Computed values

[r2SCAN] Sr-Pt-Sn compound SrPtSn2 in #11: formation energy = -0.81 eV/atom
[r2SCAN] RhPdAuBi in F-43m: unscreened plasma energy of free electrons = 4.87 eV, lowest plasmon = 16.97 eV, plasmonic quality −ε1/ε2 at 633 nm = 0.15, sunlight absorbed by an opaque piece = 40 %, daylight through a 10 nm film = 26 %, mean interband ε2 from 800 to 2500 nm = 34
[r2SCAN] Sr2Mg12Sn7 in P-3: mean Bader basin volume (Sr) = 22.2 Å³, mean Bader basin volume (Mg) = 8.3 Å³, mean Bader basin volume (Sn) = 56.8 Å³
[r2SCAN] Zr-Co-Ni compound Zr4Co3Ni in #25: field gradient Vzz (Ni) = -3.09 ×10²¹ V/m², field gradient's asymmetry (Ni) = 0.93, quadrupole coupling size (Ni) = 12.1 MHz, highest NQR line (Ni) = 6.87 MHz
[r²SCAN+U] lanthanum nickel ruthenium oxide La2NiRuO6 in #148: mean Bader charge (La) = 2.15 e, mean Bader charge (Ni) = 1.34 e, mean Bader charge (Ru) = 1.79 e, mean Bader charge (O) = -1.24 e
[r²SCAN+rVV10] silver mercury iodide AgHgI3 in #12: nearest neighbours (Hg–I) = 2.81 Å, nearest neighbours (Ag–I) = 2.89 Å
[r²SCAN shifted to the HSE06 gap] zinc-blende BeO: onset of direct absorption at 10 per μm = 9.91 eV, direct absorption at 589 nm = 0.00 per μm, efficiency of an ideal solar cell 0.5 μm thick by direct absorption = 0.0 %
[r²SCAN+rVV10] gold niobium telluride AuNb2Te4 in #12: colour CIELAB (L*) = 72, colour CIELAB (a*) = 1, colour CIELAB (b*) = -4, colour CIELAB (C*) = 4